DFT results

Formula	Symmetry	Case	Theory	Remark	Result
orthorhombic La$_3$Sn$_7$	Cmmm	r²SCAN meta-GGA geometry, axes labelled b, c, a from longest to shortest	HSE06 + Boltzmann transport with a constant mean free path	the same calculation in r2SCAN missed its lab check	apparent Hall density at T = 295 K based on the magnitude of the average R$_H$ 2.46 ×10²² cm⁻³; Hall mobility per nanometre of carrier mean free path (T = 295 K) 1.04 cm²/(V s)
Al occupying an interfacial Si site in the coincidence-matched Si-terminated CoSi$_2$(111)/Ru(0001) heterostructure	-	one solute per 0.86 nm² of interface, lattice-matched at 7:13 surface cells with a 5.2° twist, mismatch strain of 2% and 2% taken up by Ru	RPBE	not checked against measurements; an idealized interface, with no sites tried inside the Ru	energy change on moving the solute from a substitutional site in bulk CoSi$_2$ to the most stable segregation site -0.27 eV
2nd intermediate of Si-O scission in SiO$_2$ wet etching (etchant HF, water solvent, cluster model Si(OH)F$_2$-OSi(OH)$_3$)	-	3 further explicit waters, etchant at 1 mol/L, associative path; at this point: adduct	B3LYP-D4/C-PCM	-	length of the Si–O bond to the leaving group 1.861 Å
HfZrO4	Pc	interstitial H next to interstitial H, polar orthorhombic phase, Hf and Zr in alternate (001) planes, charge -1, spin 1/2, about C1 symmetry, nucleus: Hf with 7 O at 2.06 to 2.24 Å, 6.36 Å from the atom with the most spin, mean of 2 alike	PBEsol on HSE06 geometries	this charge is never the stable one	spin-up minus spin-down electron count in the atom's Voronoi cell 0.010 electrons
a free-standing (100) film of 6 cation layers cut from polar orthorhombic (Pca21) ZrO2	-	polar axis c, 1×2 cell, bare, doped with 1 Ge for Zr per 51 Å² cell, dopants in the second cation layer	one-shot HSE06 on r²SCAN+rVV10 orbitals and geometries	not checked against measurements; includes the doped film's leaving its phase	dopant solution energy (source: rutile GeO$_2$, sink: monoclinic ZrO$_2$) -0.068 eV per Ge
gas-phase reaction SiH3Cl → SiH3 + Cl	-	-	ωB97M-V//PBE0-D3(BJ)	-	BDE at 298 K 460.5 kJ mol⁻¹; Gibbs free energy change of the reaction at 298 K and 1 bar 421 kJ mol⁻¹; Gibbs free energy change of the reaction at 500 K and 1 bar 394 kJ mol⁻¹; Gibbs free energy change of the reaction at 700 K and 1 bar 367 kJ mol⁻¹
beta-trisilicon tetranitride	-	oxygen replacing nitrogen, charge -2, spin 1/2, on the N site with 3 Si at a mean 1.74 Å, about C1 symmetry, nucleus: Si with 4 N at 1.73 to 1.74 Å, 3.1 Å from the atom with the most spin	DFT-HSE06	this charge is never the stable one; the isotropic part lacks core polarization	smallest-magnitude principal value of the ²⁹Si hyperfine tensor -55.8 MHz; intermediate-magnitude principal value of the ²⁹Si hyperfine tensor -55.9 MHz; largest-magnitude principal value of the ²⁹Si hyperfine tensor -65.0 MHz
amorphous Ga-Zn oxide (Ga:Zn = 1:1)	-	O atom (bonded to 1 Ga and 3 Zn; 2.92 Å from the defect) at an O vacancy holding one H (charge -1; as H on metal; the missing O was bonded to 1 Ga and 3 Zn; nearest metals Ga at 1.5 Å, Zn at 1.7 Å, Zn at 1.8 Å, Zn at 2.0 Å and Ga at 3.3 Å)	DFT-r2SCAN	such values missed their lab check; a learned potential made the glass; metals trap two of the electrons, and in HSE06 such forms are almost never as stable as charge +1	nuclear quadrupole coupling constant C_Q of ¹⁷O 2.20 MHz; quadrupolar asymmetry 0.34
an NbOI2-type monolayer of NbOCl2	-	at +4% strain along the metal-oxygen chain axis with the other axis held, relaxed from a polar start	r²SCAN+rVV10	not checked against measurements	shortest Nb-O bond distance (Nb coordination number 6) 1.77 Å; largest Nb–O interatomic distance for Nb with 6 neighbours 2.25 Å; shortest Nb-Cl bond distance (Nb coordination number 6) 2.44 Å; largest Nb–Cl interatomic distance for Nb with 6 neighbours 2.52 Å
gas-phase dissociation ZrCl3(OPh)⁻ → ZrCl3 + OPh⁻	-	-	ωB97M-V//ωB97X-D3(BJ)	not checked against measurements	dissociation energy D_0 3.36 eV
gas-phase reaction Hf(CH3O)3Cp + HOSiH2OSiH2OH → Hf(OSiH2OSiH2OH)(CH3O)3 + CpH	-	path: direct proton transfer from the second OH; second reactant: a molecular model of a pair of neighbouring silanols; surface modeled: silica	transition-state theory with Eckart tunneling on PW6B95-D3(BJ)//ωB97X-D3(BJ)	not checked against measurements	log10 k$_{HPL}$ at 100 °C (k in cm³/molecule/s) -17.7; log10 k$_{HPL}$ at 200 °C (k in cm³/molecule/s) -17.7; log10 k$_{HPL}$ at 300 °C (k in cm³/molecule/s) -17.6; log10 k$_{HPL}$ at 400 °C (k in cm³/molecule/s) -17.6
an isolated pair of neutral Ge and Ir atoms	-	lowest electronic state found, classical scattering by the repulsive part of the potential, by centre-of-mass energy	scalar-relativistic LDA	not checked against measurements	momentum-transfer cross section at 100 eV 4.52 Å²; momentum-transfer cross section at 300 eV 2.99 Å²; momentum-transfer cross section at 1000 eV 1.70 Å²; momentum-transfer cross section at 3000 eV 0.958 Å²
tetragonal (P42/nmc) Hf0.5Zr0.5O2 with Mg on 3.12% of the cation sites and compensating vacancies on 1.56% of the O sites	-	clamped to the polar phase's (111) plane at -1% biaxial strain, in its own lowest orientation, one quasi-random Zr16Hf15MgO63 cell	r²SCAN+rVV10	the tetragonal cell is distorted, and is tetragonal only on average	mean atomic charge of Mg from Bader analysis 1.77 e; mean atomic charge of Hf from Bader analysis 2.73 e; mean atomic charge of Zr from Bader analysis 2.69 e; mean atomic charge of O from Bader analysis -1.36 e
an extra Ru atom in amorphous In2O3	-	mean over cells' lowest sites	DD-PBE0 on r²SCAN geometries	not checked against measurements; a learned potential made the glass; charge or spin leaves the guest in some cells; an electronic state is unsure; a charge between them is left out, as it didn't stay on the guest	(4+/0) transition level above the valence band 2.27 eV
dissociation of [Mo(NH$_3$)(H$_2$O)$_5$]³⁺ into [Mo(NH$_3$)(OH)(H$_2$O)$_4$]²⁺ and H⁺ in water	-	-	PBE0-D3(BJ)/SMD//B3LYP-D4 with no outer waters and a literature proton hydration energy	the same calculation in ωB97M-V/SMD missed its lab check; the method's mean absolute error on like measurements is 4.1 log units	negative base-10 logarithm of the acid dissociation constant at 25 °C 0.4
clean α-Al$_2$O$_3$(0001) slab	-	C atom (bonded to 3 H and Si; C-Si 1.88 Å) of intact adsorbed SiMe2(NMe2)2, 0.73 nm⁻² coverage	r²SCAN on r²SCAN+rVV10 geometries	at best metastable, as a reacted form is lower	Q$_{Bader}$ of C (ground state) -0.71 e; Bader charge on C in the core-hole state, including the charge of the hole -1.37 e; adsorbate's uptake of Bader electrons in response to core ionisation (overstates the charge transfer) 0.10